r²SCAN with a full core hole gives an O atom (of a hydroxyl; neighbours Ga at 1.88 Å (which has 4 O), Zn at 2.06 Å (5 O); H at 0.992 Å; 0.99 Å from the defect) at interstitial H (charge +1; as a hydroxyl; nearest metals Zn at 2.3 Å, Ga at 2.4 Å, Zn at 2.8 Å, In at 3.0 Å and Ga at 3.1 Å) in amorphous InGaZnO4 (remark: such values missed their lab check; a learned potential made the glass; the structure isn't a minimum in HSE06; includes a lasting rearrangement of the glass) a ΔE_onset (O K-edge XAS, relative to the same atom without the defect) of 2.02 eV and a shift of the intensity-weighted mean energy of the O K-edge absorption vs. the same atom with the defect absent of 0.89 eV.